## one Cs atom on free-standing monolayer 1T-TiS2 with one S vacancy in the upper face
RPBE on r²SCAN+rVV10 geometries results
remark: not checked against measurements
out-of-plane diffusion barrier across the sheet from the top side, from the landing site: 5.98 eV
through-sheet diffusion barrier from below, starting at the landing site: 5.98 eV